Compound & Space group & Theory & Result \\
\hline
MgAuIn & No. 189 & r²SCAN, for the best-conducting or the mean polarisation & energy of the lowest plasmon for the best-conducting or the mean polarisation 10.32 eV \\
YCuO₃ & No. 194 & r²SCAN+rVV10 & volume 12.1 Å³ per atom \\